Computed values

Compound; System; Method; Remark; ¹⁷O quadrupole coupling constant (C_Q) [MHz]
amorphous InGaZnO4 of low density (5.24 g/cm³); "O atom (bonded to 2 Ga and 1 Zn; 2.91 Å from the defect) at an O vacancy holding one H (charge +1; as H on metal; the missing O was bonded to 2 In and 1 Zn; nearest metals In at 2.0 Å, In at 2.1 Å, Zn at 2.2 Å, Zn at 3.1 Å and Ga at 3.2 Å)"; HSE06 on r2SCAN geometries; "such values missed their lab check; a learned potential made the glass; the sign means little, as η is near 1"; 3.62